[r²SCAN+rVV10] parallel bilayer of WSe2 with its upper layer shifted 1/6 of the cell's long diagonal from AbA AbA stacking, at +2% biaxial strain, sites lettered from the bottom, anions in capitals, AbA BcB is at 1/3 (remark: not checked against measurements): energy relative to AbA BcB stacking = 47.06 meV per unit cell, interlayer spacing between the facing atomic planes = 3.619 Å, electrostatic potential step (vacuum above minus below) = -8.9 mV
[rev-vdW-DF2] AbA CaC-stacked van der Waals heterostructure of monolayer MoSSe (Se-Mo-S, Se side down) on monolayer WSe2, stacking listed bottom to top, anions in uppercase, layers strained to a common in-plane lattice constant (remark: not checked against measurements; sensitive to the choice of valence shells): energy relative to AbA BcB stacking = 0.43 meV per unit cell, interlayer spacing between the facing atomic planes = 3.197 Å
[r²SCAN+rVV10] parallel bilayer of H-MoTe2 midway between AbA BcB and AbA CaC stacking, site order: bottom to top, uppercase = anion (remark: not checked against measurements): energy relative to AbA BcB stacking = 18.40 meV per unit cell, interlayer spacing between the facing atomic planes = 3.704 Å
[HSE06-D3(BJ) on r²SCAN+rVV10 geometries] a parallel bilayer of MoSe2 in AbA AbA stacking, at -1% biaxial strain, sites lettered from the bottom, anions in capitals (remark: not checked against measurements; sensitive to the layer spacing, which this method didn't relax): energy relative to AbA BcB stacking = 133.42 meV per unit cell
[DFT (LDA)] 2L MoS2 (parallel, AbA/AbA), under -2% biaxial strain, stacking listed bottom to top, anions in uppercase (remark: not checked against measurements): energy relative to AbA BcB stacking = 63.29 meV per unit cell, interlayer spacing between the facing atomic planes = 3.665 Å
[r²SCAN+rVV10] bilayer of MoSSe (S-Mo-Se from the bottom) on MoSe2 in AbA AbA stacking, stacking listed bottom to top, anions in uppercase, layers strained to a common in-plane lattice constant (remark: not checked against measurements): energy relative to AbA BcB stacking = 76.25 meV per unit cell, interlayer spacing between the facing atomic planes = 3.785 Å, electrostatic potential step (vacuum above minus below) = 679.1 mV
[optB86b-vdW] bilayer of H-WSTe (Te-W-S from the bottom) on WSe2 in AbA AbA stacking, stacking listed bottom to top, anions in uppercase, layers strained to a common in-plane lattice constant (remark: not checked against measurements; sensitive to the choice of valence shells): energy relative to AbA BcB stacking = 64.72 meV per unit cell, interlayer spacing between the facing atomic planes = 3.967 Å
[optB86b-vdW] intermediate structure of parallel bilayer WS2 halfway between the AbA BcB and AbA CaC configurations, under +1% biaxial strain, stacking listed bottom to top, anions in uppercase (remark: not checked against measurements; sensitive to the choice of valence shells): energy relative to AbA BcB stacking = 15.16 meV per unit cell, interlayer spacing between the facing atomic planes = 3.172 Å